Simulation summary

crystal, space group, case, method, remark, result
ZrPtGa, P-62c, -, SG4, -, density of states within about 0.4 eV of the Fermi energy 0.405 states/eV per atom
Na2LiCoH6, P-3m1, "(11-20) surface, 5.0 Å film", DFT (LDA), -, electron affinity (EA) 2.29 eV
LaCuO3, R-3c, "Sb replacing Cu (Sb_Cu), site fraction 1/8", DFT-r2SCAN, doubtful, substitution energy -3.08 eV
delafossite CuInO2, R-3m, "Re substituting for In, 1 in 7", MACE-MPA-0 (machine-learned potential), -, substitution energy 1.98 eV
InGa3TeSe2S, Pm, -, r2SCAN+D3(BJ), -, cell volume per atom 26.5 Å³ per atom
Nb3CN2, P-6m2, -, OFR2, -, density of states within about 0.4 eV of the Fermi energy 0.411 states/eV per atom
Hf2Zr2S3Se5, P1, "neutral S vacancy (V_S) (site 2 of 3), pure-element reservoirs, 48-atom supercell", r2SCAN+rVV10, -, E_f 3.96 eV
In2Se, P21/m, -, DFT-r2SCAN, -, calculated E_gap 0.00 eV
RhPd5, P4/mmm, "(101) face, d_slab = 10.6 Å", SevenNet-l3i5 (machine-learned potential), -, γ_surf 1.22 J/m2
Ir3Rh5, P4/mmm, "(110) surface, 7.6 Å film", DFT-PBEsol, -, γ_surf 3.11 J/m2
Zr3Co4Ge2Si2, Immm, "neutral Zr vacancy (V_Zr) (12-fold site), calculated in a cell of 33 atoms", MS-B86bl, -, density of states within about 0.4 eV of the Fermi energy 0.718 states/eV per atom
HfCo6Zn5, -, "(010)-oriented film, ~12 Å thick ({110} of the parent cubic lattice), outermost Zn replaced by Li", PBEsol+DMFT, -, max. long-lived d moment (PM state) 0.753 μB; largest unscreened (instantaneous) d-shell local moment 1.517 μB; quasiparticle mass enhancement 2.058
WAlSe4, C2/m, -, PET-OMat-S+D3(BJ) (machine-learned potential), -, bulk modulus 66 GPa
scandium sesquitelluride, Fddd, "(100) face, d_slab = 4.1 Å", mBEEF, -, calculated Eg (direct) 1.130 eV
In6P4AsSb, C2, "neutral P vacancy (V_P) (site 1 of 4), pure-element reservoirs, 36-atom supercell", PET-OMat-S (machine-learned potential), -, E_f 2.08 eV
SrAuZn2Sn, I4mm, "neutral Sr vacancy (V_Sr), calculated in a cell of 25 atoms", r2SCAN+D3(BJ)+SOC, -, density of states within about 0.4 eV of the Fermi energy 0.376 states/eV per atom
ZrTe, P4/nmm, "sheet, 3 layers", r2SCAN+D3(BJ), -, work function φ 3.61 eV
Pt4NiCuAl9, Cm, -, AM05, -, density of states within about 0.4 eV of the Fermi energy 0.469 states/eV per atom
Co3Cu, R-3m, "(11-20) face, d_slab = 7.4 Å", HISS, -, calculated E_gap 0.00 eV
Au5Cu7, C2/m, -, BEEF-vdW, -, density of states within about 0.4 eV of the Fermi energy 0.279 states/eV per atom
Mg2FeO4, I4_1/amd, "neutral Fe vacancy (V_Fe), calculated in a cell of 28 atoms", DFT-HSE06, -, density of states within about 0.4 eV of the Fermi energy 0.106 states/eV per atom; spin polarisation in the vicinity of the Fermi level 99.84 %; net spin magnetisation per cell 8 μB; max. atomic spin moment ms 3.534 μB
Sn3Si4Ge7, Imm2, "Pb replacing Si (Pb_Si) (site 4 of 4), site fraction 1/8", GAM, doubtful: it includes the strain energy of another functional's geometry, substitution energy 0.78 eV
YLu5Ru4Ni2, I4/mmm, -, HISS, -, density of states within about 0.4 eV of the Fermi energy 0.356 states/eV per atom; mixing enthalpy with respect to P4/mmm Y3Ru2Ni and P4/mmm Lu3Ru2Ni 3.220 meV per atom
Ti2CoIn, C2/m, -, DFT-HSE06, -, density of states within about 0.2 eV of the Fermi energy 0.574 states/eV per atom